Computed values

Ag single adatom on one-layer WSe2, 3% biaxial stretch
functional: transition-state theory on HSE06//r2SCAN+rVV10 with r2SCAN+rVV10's prefactor
remark: the same calculation in r2SCAN+rVV10 missed its lab check on barriers; only a scale, as the barrier is under 3 kT
single-path hopping rate in the most favourable direction at 25 °C: 1.3e+11 s⁻¹
single-path hopping rate in the most favourable direction at 100 °C: 2e+11 s⁻¹
single-path hopping rate in the most favourable direction at 250 °C: 3e+11 s⁻¹
single-path hopping rate in the most favourable direction at 400 °C: 3.8e+11 s⁻¹